Computed values

At the PET-MAD-S 1.6+D3(BJ) (machine-learned potential) level, BiSbTe₃ [No. 11] shows a volume of 34.1 Å³ per atom.